Simulation summary

Calculations on the reaction RuO4 → RuO3* + O* at a full inhibitor layer of acetic acid (bound by AcOH → C2H3O2* + ½ H2; 5.6 per nm²), less one molecule per cell, on pristine TiN(100) (A = 1.78 nm², P = 10 Pa) with transition-state theory on r²SCAN+rVV10 (remark: not checked against measurements; an unconfirmed saddle; its electronic state is in doubt; with estimated vibrations) yield an Arrhenius parameter Ea for the rate constant from the adsorbed state at 250 °C of 0.81 eV, a log10 of the frequency factor for reaction of the adsorbed molecule in s⁻¹ at 250 °C of 13.2, a common logarithm of the forward reaction rate coefficient (per second, from the adsorbed state) at 250 °C of 5.4, a common logarithm of the rate coefficient for the reverse process (per second) at 250 °C of 12.3 and a lg(rf / s⁻¹) per site, reverse reaction excluded, T = 250 °C of 4.2.

With HSE06-D3(BJ)//r²SCAN+rVV10, we obtain for the reaction O-H* + Hf(NO3)4 → O-Hf(NO3)3* + HNO3 at a full inhibitor layer of acetic acid (bound by AcOH + OH* → C2H3O2* + H2O; 6.7 per nm²), less one molecule per cell, on amorphous HfO2 with 6.7 OH per nm² (1.19 nm² cell) (remark: not checked against measurements; a surface atom is drawn up, over an unknown barrier; from a constrained structure, not a true saddle; one patch of a glass that a learned potential made) a transition-state energy relative to the separated reactants of -0.14 eV, a transition-state energy relative to the adsorbed state of 1.38 eV and a shift of the transition-state energy by the inhibitor, inhibited less uninhibited surface, each at its best site of 1.35 eV.

With transition-state theory on rev-vdW-DF2//r²SCAN+rVV10, we obtain for the reaction N-H* + Hf(MeCp)2Me(OMe) → N-Hf(MeCp)2Me* + MeOH (Hf(MeCp)2Me(OMe) = methoxo(methyl)bis(methylcyclopentadienyl)hafnium) on Si(100)-(2×1), with one NH2 and one H on each dimer, and every NH2 on the same side of the row (1.18 nm² cell, gas at 10 Pa) (remark: this method missed its lab check on sticking probabilities; a lower path may exist; crowded by its periodic images; with estimated vibrations) a common logarithm of the forward reaction rate coefficient (per second, from the adsorbed state) at 250 °C of 1.2.

Calculations on isopropoxodimethylaluminium adsorbed on a full inhibitor layer of butanethiol (bound by BuSH → C4H9S* + ½ H2; 6.1 per nm²), less one molecule per cell, on bare tungsten(110) (in-plane cell area 1.48 nm²) with optB88-vdW//r²SCAN+rVV10 (remark: not checked against measurements; the reference layer relaxed to a lower form) yield an E_ads of the molecule (negative = bound) of -0.75 eV.